Calculated properties

With binary-encounter-Bethe (BEB) theory on G0W0 levels//ωB97X-D3(BJ), we obtain for gaseous SiH(OH)3 (name: trihydroxysilane) (remark: not checked against measurements) a total ionization cross section at an incident electron energy of 15 eV of 0.574 Å², a total ionization cross section at an incident electron energy of 20 eV of 2.28 Å², a total ionization cross section at an incident electron energy of 30 eV of 5.12 Å², a total ionization cross section at an incident electron energy of 50 eV of 7.83 Å², a total ionization cross section at an incident electron energy of 70 eV of 8.70 Å² and a total ionization cross section at an incident electron energy of 100 eV of 8.82 Å².
With binary-encounter-Bethe (BEB) theory on G0W0 levels//ωB97X-D3(BJ), we obtain for gaseous AlOCl2 (name: dichlorooxoaluminium) (remark: not checked against measurements) a total ionization cross section at an incident electron energy of 15 eV of 0.871 Å², a total ionization cross section at an incident electron energy of 20 eV of 3.37 Å², a total ionization cross section at an incident electron energy of 30 eV of 6.76 Å², a total ionization cross section at an incident electron energy of 50 eV of 9.59 Å², a total ionization cross section at an incident electron energy of 70 eV of 10.2 Å² and a total ionization cross section at an incident electron energy of 100 eV of 9.90 Å².
With binary-encounter-Bethe (BEB) theory on G0W0 levels//ωB97X-D3(BJ), we obtain for gaseous GeF2Cl2 (name: dichlorodifluorogermane) (remark: not checked against measurements) a total ionization cross section at an incident electron energy of 15 eV of 0.538 Å², a total ionization cross section at an incident electron energy of 20 eV of 2.71 Å², a total ionization cross section at an incident electron energy of 30 eV of 6.31 Å², a total ionization cross section at an incident electron energy of 50 eV of 9.66 Å², a total ionization cross section at an incident electron energy of 70 eV of 10.6 Å² and a total ionization cross section at an incident electron energy of 100 eV of 10.7 Å².
With binary-encounter-Bethe (BEB) theory on G0W0 levels//ωB97X-D3(BJ), we obtain for gaseous WF5(OiPr) (name: pentafluoro(isopropoxo)tungsten) (remark: not checked against measurements) a total ionization cross section at an incident electron energy of 15 eV of 0.445 Å², a total ionization cross section at an incident electron energy of 20 eV of 3.66 Å², a total ionization cross section at an incident electron energy of 30 eV of 9.80 Å², a total ionization cross section at an incident electron energy of 50 eV of 16.0 Å², a total ionization cross section at an incident electron energy of 70 eV of 18.3 Å² and a total ionization cross section at an incident electron energy of 100 eV of 19.1 Å².
Calculations on gaseous NbOF3 (name: trifluorooxoniobium) with binary-encounter-Bethe (BEB) theory on G0W0 levels//ωB97X-D3(BJ) (remark: not checked against measurements) yield a total ionization cross section at an incident electron energy of 15 eV of 0.186 Å², a total ionization cross section at an incident electron energy of 20 eV of 1.53 Å², a total ionization cross section at an incident electron energy of 30 eV of 4.17 Å², a total ionization cross section at an incident electron energy of 50 eV of 6.95 Å², a total ionization cross section at an incident electron energy of 70 eV of 8.18 Å² and a total ionization cross section at an incident electron energy of 100 eV of 8.74 Å².